Calculated properties

According to Boltzmann equation in r2SCAN+rVV10, rhombohedral GaSiSe (R3̄m, no. 166) (temperature: 300) has a mean lattice thermal conductivity at 300 K by the Boltzmann equation in r2SCAN of 23.09 W/(m K), a lattice thermal conductivity in its worst direction at 300 K by the Boltzmann equation in r2SCAN of 2.06 W/(m K), a ratio of the lattice thermal conductivity in r2SCAN with dispersion forces at 300 K in the best direction to that in the worst of 16.3, a mean width of the phonons, as a share of their frequency, in r2SCAN with dispersion forces at 300 K of 0.6 % and a share of the lattice thermal conductivity that is tunnelling between modes at 300 K by the Boltzmann equation in r2SCAN of 0.00 %.
According to r²SCAN, hexagonal HfTi₂TaN₄ (P6̄m2, no. 187) has a formation energy of -1.71 eV/atom.
According to r²SCAN, hexagonal W₂Be₂C₃ (P6₃/mmc, no. 194) has a magnetic moment of 0.00 μB/atom.
At the GGA-PBEsol level, hexagonal caesium metagermanate (Cs₂GeO₃) (P6₃, no. 173) shows a magnetic moment of 0.00 μB/atom.
According to r²SCAN, La2ZnO2 (I4/mmm) has a phonon-limited resistivity at 300 K along the best direction of 47.73 μΩ cm.
According to r2SCAN+rVV10, MoTeO2F6 (Cm) has a shear modulus of 11 GPa and a Young's modulus of 29 GPa.
According to r2SCAN+U, tetragonal GeW₂O₆ (P4₂/mnm, no. 136) has a largest atomic moment of 0.90 μB, a magnetisation of 0.00 T and a lead of parallel spins over the best other order of -135 meV per magnetic atom.
At the r²SCAN level, tetragonal Hf₃Ge₂ (P4/mbm, no. 127) shows a formation energy of -0.76 eV/atom.
At the GGA-PBEsol level, the (211) surface plane of tetragonal tantalum disilicide (TaSi₂) (I4/mmm, no. 139) shows a work function of 4.48 eV. Experimentally, TaSi2 (P6222) has a work function of 4.71 eV (298 K).
At the r²SCAN level, rhombohedral Na₄Zn₃V₃O₁₂Cl (R3c, no. 161) shows a volume of 15.2 Å³/atom.
According to PBEsol+U, on the structure from r2SCAN, orthorhombic KUS₃ (Pnma, no. 62) has an electronic permittivity of 8.77.
According to r²SCAN, α-disodium disilicate has a shear modulus of 36 GPa and a Young's modulus of 92 GPa. When Na2Si2O5 (amorphous) is measured, the shear modulus is 22.9 GPa and the Young's modulus is 60.3 GPa.
According to r²SCAN, the (011̄1) surface plane of trigonal VWMo (P3m1, no. 156) has a surface energy of 3.18 J/m2.
According to r2SCAN, from the optical spectrum, monoclinic Mg₂Al₃Si₅ (Pm, no. 6) has a plasma energy of the free electrons of 3.64 eV.
At the r2SCAN+U+rVV10 level, V2O4F (Cm) shows a magnetic moment of 0.00 μB/atom.
According to r2SCAN+rVV10, the (101̄1) surface plane of rhombohedral K₂BaMo₂O₈ (R3m, no. 160) has a surface energy of 0.50 J/m2.
At the r²SCAN level, MoOsB4 (P-6m2) shows a magnetic moment of 0.00 μB/atom.
At the r²SCAN level, monoclinic InSe₂ (C2/m, no. 12) shows an electronic permittivity by r2SCAN of 9.26.
At the r2SCAN+U with independent particles and r2SCAN+U's gap level, rhombohedral TiVO₃ (R3c, no. 161) shows a spread of the onset of absorption between polarisations of 0.00 eV, an electronic permittivity by independent particles of 10.74, an absorption coefficient at 589 nm of 47.89 per μm and a limiting solar efficiency of a film 30 nm thick of 14.0 %.
According to r²SCAN, the (110) surface plane of orthorhombic ferrous disulfide (non-spin-polarized) (remark: may be polar) has a surface energy of 1.46 J/m2.
According to r²SCAN, Y2Zn17 (R-3m) has a density of 7.29 g/cm³, an energy above competing phases of -11 meV/atom, a cohesive energy of 2.03 eV/atom and a states at Fermi level of 0.21 per eV per atom.
According to r2SCAN+rVV10, Nd2CdTe4 (Fd-3m) has a density of 5.79 g/cm³ and an energy above competing phases of 77 meV/atom.
According to r²SCAN, hexagonal NiGa (P6/mmm, no. 191) has a density of 7.68 g/cm³, an energy above competing phases of -5 meV/atom, a cohesive energy of 4.14 eV/atom and a states at Fermi level of 0.37 per eV per atom.
At the r2SCAN+rVV10 level, tetragonal digallium pentatelluride (Ga₂Te₅) (P4/mcc, no. 124) shows a bulk modulus of 23 GPa.